Calculated properties

compound	symmetry	case	method	remark	result
CV	Fm-3m	tensile axis ∥ [111], all other σ_ij = 0	DFT (r2SCAN)	run without spin, though a magnetic state lies lower at the highest stress	transverse strain ε_[1-10] under an applied tensile strain of 1% -0.2 %; transverse strain ε_[1-10] under an applied tensile strain of 2.5% -0.6 %; transverse strain ε_[1-10] under an applied tensile strain of 5% -1.0 %; transverse strain ε_[1-10] under an applied tensile strain of 7.5% -1.5 %
otherwise bare Al0.5Ga0.5N(10-10)	-	reaction NH3(g) + CH3* → NH2* + CH4(g) (exchange with a surface group; the molecule's H atom bonds to the surface group's C atom, and the rest of the molecule stays on the surface) at a surface Ga atom, neighbouring N atom carrying H, lateral cell area 1.27 nm²	HSE06-D3(BJ)//r2SCAN+rVV10	not checked against measurements; a higher saddle may lie on the way; one random arrangement of the alloy; the barrier may be largely the molecule's release from another site; the saddle covers only a later part of the step; the saddle covers only part of the step	reverse reaction barrier relative to the adsorbed product state 0.59 eV
amorphous InGaZnO4 cooled from the melt at 270 K/ps	-	In atom (bonded to 6 O; 3.85 Å from the defect) at an O vacancy with one H 3.5 Å away (charge -1; as H on metal; the missing O was bonded to 1 In and 3 Zn; the metals nearest to the vacant site are In at 1.6 Å, In at 1.8 Å, Zn at 2.0 Å, Zn at 3.6 Å and In at 3.9 Å)	HSE06 on r2SCAN geometries	such values missed their lab check, which had only other elements; a learned potential made the glass; metals trap two of the electrons, and in HSE06 such forms are almost never as stable as charge +1; includes a lasting rearrangement of the glass	QCC C_Q for In-115 172 MHz
HfO4Zr	Pc	Au-on-Hf substitution (Au_Hf), N↑ − N↓ equivalent to 0 μB at q = -3 and 1 μB at q = -4	DFT (r2SCAN)	it has rearranged away from the named sites; one charge is never the lowest (negative U); from an extrapolated curve; such barriers missed their lab check, and real ones can be far lower	electron capture barrier E_b (classical, CCD, initial charge state q = -3) 0.35 eV; Marcus barrier for electron capture in charge state -3 0.31 eV
RuF5* dissociation to RuF4* + F* on CH3/Ru(0001) with 5.9 CH3 species/nm²	-	periodic surface cell of 1.02 square nanometres	r2SCAN+rVV10//rev-vdW-DF2	the same calculation in rev-vdW-DF2 missed its lab check on clean surfaces' barriers	energy barrier for the surface reaction from the adsorbed initial state 0.85 eV; energy of the activated complex relative to the reactant in the gas phase -3.84 eV; transition-state energy relative to that on the clean surface, both referenced to the gas phase 0.67 eV
gaseous Y(OEt)3	-	name: triethoxoyttrium	G0W0@ωB97X-D3(BJ)//ωB97X-D3(BJ)	not checked against measurements	IE of occupied level 1, numbered from the top with degenerate levels merged 9.6 eV; IE of occupied level 2, numbered from the top with degenerate levels merged 9.9 eV; IE of occupied level 3, numbered from the top with degenerate levels merged 13.0 eV; IE of occupied level 4, numbered from the top with degenerate levels merged 13.2 eV; IE of occupied level 5, numbered from the top with degenerate levels merged 13.7 eV; IE of occupied level 6, numbered from the top with degenerate levels merged 13.9 eV
sigma-9 (114)[1-10] symmetric tilt grain boundary in bcc W containing Cl	-	solute on the most highly compressed W site, 0.85 nm² of boundary per solute atom	DFT (r2SCAN)	this method missed its lab check; the solute relaxes over 1 Å off that site	segregation energy ΔE_seg from a bulk W substitutional site (negative if bound) -2.29 eV
zircon (O4SiZr)	-	oxygen divacancy (V_O–V_O), charge state -2	DFT (r2SCAN)	the vacancy's electrons may be shared out unevenly	Zr Bader charge (one atom, 1.3 Å from the defect center) 2.03 e; average Bader charge of 2 Si atoms 2.0 Å from the defect center 1.75 e; average Bader charge of 2 O atoms 2.3 Å from the defect center -1.49 e; O Bader charge (one atom, 2.8 Å from the defect center) -1.46 e; Zr Bader charge (one atom, 2.9 Å from the defect center) 2.57 e; O Bader charge (one atom, 3.0 Å from the defect center) -1.46 e
a-HfO2-coated a-In2O3	-	In atom (bonded to 5 O at 2.13 to 2.23 Å; 4.7 Å from the defect's centre; 6.1 Å into the amorphous In2O3 from the other interface) at N on O's site with added H (charge +6; 4.6 Å into the amorphous In2O3 from the interface) in a stack	r2SCAN ΔSCF on HSE06 geometries	atoms' shifts narrowly missed their lab check; one small model of the interface; includes a wider rearrangement of the stack; an unsure alignment; atoms move off their sites	ΔBE (In 3d, same atom, with defect minus without) 0.81 eV
reactant complex of the gas-phase protolysis MgCp2 + N2H4 → Mg(NH2NH)Cp + CpH	-	calculated as a singlet	ωB97X-D3(BJ)	-	length of the Mg–C bond that is cleaved in the reaction 2.36 Å; Mayer bond order of the Mg–C bond broken in the reaction 1.16; length of the H–N bond that is cleaved in the reaction 1.01 Å; Mayer bond order of the H–N bond broken in the reaction 0.97; magnesium–nitrogen distance for the bond that the reaction forms 2.21 Å; magnesium-nitrogen bond order from Mayer analysis for the bond that the reaction forms 0.37
Ti5Si3	P63/mcm	interstitial Cl next to a vacancy of Ti, vacancy on the 6g Ti site	DFT (r2SCAN)	-	relaxation volume in a 192-site supercell 7.8 Å³; distance from the point-defect atom to the closest titanium atom 2.39 Å; Cl–vacancy-centre distance 2.12 Å
water-phase oxidation of Si-H in the SiGe model cluster SiH(GeH3)2-H by H2O2 with HF	-	single-step oxidation, alternative to the lowest path found, 3 added explicit waters, 1 M preassembled etchant	ωB97M-V/SMD//B3LYP-D4	this method missed its lab check	free energy of activation ΔG_act (25 °C, max. rise from reactants or any prior minimum) 159.8 kJ/mol
boundary diffusion of Ti along the Σ5 (001) TGB in face-centered cubic Rh	-	-	DFT-PBEsol	the same calculation in r2SCAN missed its lab check	migration barrier of the Ti_Rh–V_Rh complex in the [310] direction 0.73 eV; migration barrier of the Ti_Rh–V_Rh complex in the [-130] direction 0.74 eV
isolated slab with 6 metal-atom layers built from bulk ferroelectric Pca21 ZrO2 in the (100) orientation	-	polar axis along c, 1×2 supercell, clean surfaces, 1 Ba substituting for Zr in the outermost cation layer, 1 O vacancy, both per 51 Å² supercell	r2SCAN+rVV10	not checked against measurements; the doped film is only metastable	⟨ECoN⟩ of Ba 4.3; average Ba bond length 2.620 Å; mean Ba Bader charge 1.61 e; shortest Ba–vacancy distance d(Ba–V_O) 1.98 Å; mean bond-vector change far from the dopant atoms 0.02 Å
product complex of the gas-phase protolysis Co(EtCp)2 + HI → Co(EtCp)I + EtCpH	-	doublet; EtCpH: 1-ethylcyclopentadiene	PBE0-D3(BJ)//ωB97X-D3(BJ)	not checked against measurements	enthalpy change from the free reactants at 298 K -62.1 kJ/mol
the gas-phase protolysis Cu(acac)2 + H2O2 → Cu(acac)(OOH) + Hacac	-	Hacac: acetylacetone (enol), acac: acetylacetonate	collision-limit rate theory on ωB97M-V//ωB97X-D3(BJ)	this method missed its lab check on rates; no saddle was found, and the real rate may be far lower	base-10 logarithm of an upper bound on the probability of reaction per collision (100 °C, high-pressure limit) -9.1; base-10 logarithm of an upper bound on the probability of reaction per collision (200 °C, high-pressure limit) -6.8; base-10 logarithm of an upper bound on the probability of reaction per collision (300 °C, high-pressure limit) -5.3; base-10 logarithm of an upper bound on the probability of reaction per collision (400 °C, high-pressure limit) -4.2
amorphous In-Ga oxide (In:Ga = 3:1)	-	In atom (bonded to 6 O; 3.63 Å from the defect) at interstitial H (charge -1; as H on metal; nearest metals Ga at 1.7 Å, In at 2.3 Å, Ga at 2.9 Å, Ga at 3.2 Å and In at 3.3 Å)	HSE06 on r2SCAN geometries	such values missed their lab check, which had only other elements; a learned potential made the glass; usually not the lowest form at this charge	QCC C_Q for In-115 134 MHz
Si_Ga defect near the interface of Si3N4 with the polar faces of GaN	-	4.0 Å into the GaN from interface 2, the N face, (000-1), of GaN against Si3N4, at a site bonded to 4 N, Fermi level at the VBM of GaN, against Si and α-Ga	hybrid DFT (HSE06)	one site in one model; a hybrid's energy for a metal is a doubtful reference; not checked against measurements	formation energy, charge state +1 -3.32 eV
amorphous In-Zn oxide (In:Zn = 1:5)	-	O atom (bonded to 4 Zn; 3.80 Å from the defect) at an O vacancy holding one H (charge -1; as H on metal; the missing O was bonded to 2 In and 1 Zn; nearest metals In at 1.7 Å, Zn at 1.8 Å, In at 2.6 Å, Zn at 2.8 Å and In at 3.0 Å)	DFT (r2SCAN)	not checked against measurements; a learned potential made the glass; it may ionize in a larger cell; metals trap two of the electrons, and in HSE06 such forms are almost never as stable as charge +1; without the cell's charged background, about 0.2 eV higher per unit of positive charge; with the core hole its sign may differ	O 1s binding energy shift without final-state effects, relative to the O average in the defect-free film 0.01 eV; initial-state O 1s core-level shift (CLS) from the same atom's binding energy in the pristine structure 0.05 eV
ScF3(100) at its fivefold site	-	reaction Sc* + 3 F* + 2 CH3COOH(g) → Sc vacancy + ScF(CH3COO)2(g) + 2 HF(g) at a top Sc atom (originally bonded to 5 F), 1.62 nm² cell	ωB97M-V//r2SCAN+rVV10	r2SCAN+rVV10 missed its lab check on which materials etch; includes a rearrangement of the surface; the vacancy's form may be peculiar to r2SCAN+rVV10	ΔE_rxn per atom removed (overall reaction) 4.83 eV
N2OSi2	Cmc21	C-on-N substitution next to a C-on-N substitution (C_N–C_N), charge -1, spin 1/2, about C1 symmetry, nucleus: O with 2 Si at 1.61 to 1.63 Å, 2.79 Å from the atom with the most spin	PBEsol on HSE06 geometries	-	¹⁷O isotropic hyperfine coupling constant -11.5 MHz; A_dip(¹⁷O) (A∥ = A_iso + 2A_dip) -1.99 MHz; ¹⁷O quadrupole coupling constant -4.88 MHz; N↑ − N↓ in the atom's Voronoi cell 0.013 electrons
an N dangling bond (backed by two Si) with added H near the interface of Si3N4 on the polar faces of Al0.25Ga0.75N	-	3.4 Å into the amorphous Si3N4 from interface 2, the N face, (000-1), of Al0.25Ga0.75N against Si3N4	HISS	one site in one model; a lower structure may be missing; not checked against measurements	binding energy with respect to free atomic hydrogen for a mid-gap Fermi level in Al0.25Ga0.75N (positive means favourable) 4.51 eV; energy cost of removing the bound H as a free atom with E_F at the conduction band edge of Al0.25Ga0.75N 2.28 eV
Ga2O3 with an amorphous structure	-	Ga atom (bonded to 4 O at 1.81 to 1.89 Å), pristine, quenched model 7	HSE06 on r2SCAN geometries	such values missed their lab check; a learned potential made the glass	nuclear quadrupole coupling constant C_Q of ⁷¹Ga 21.3 MHz
bixbyite In2O3	Ia-3	Sn on In's site next to a vacancy of In, on the In site with 6 O neighbours at a mean 2.18 Å and the In site with 6 O neighbours at a mean 2.19 Å, net spin 1 μB at charge +1 and 0 μB at charge 0	hybrid DFT (HSE06)	one charge is never the lowest (negative U); a lower electronic state was found; such values missed their lab check	Franck–Condon relaxation energy in charge state +1 after a vertical transition from charge state 0 1.42 eV; Huang–Rhys factor in charge state +1, starting from the geometry of charge state 0 42; 1D effective phonon energy ħΩ, charge +1, +1/0 CCD 31 meV; Franck–Condon relaxation energy in charge state 0 after a vertical transition from charge state +1 1.46 eV; Huang–Rhys factor in charge state 0, starting from the geometry of charge state +1 44; 1D effective phonon energy ħΩ, charge 0, +1/0 CCD 30 meV